Computed values

DFT (r2SCAN) run on c-BP, C_B, charge state +1 finished: C–P distance to the 4 nearest P neighbors = 1.93 angstrom, C–P bond-stretching stiffness for each of the 4 P atoms closest to C = 6.4 eV/Å²